Computed values

Neutral V_Si in GeSiO₄ [P2₁2₁2] (24 atoms per supercell) was studied in GGA-PBE, where its average outward displacement of the defect's nearest neighbors equals 0.120 angstrom and its maximum host-atom displacement equals 0.226 angstrom.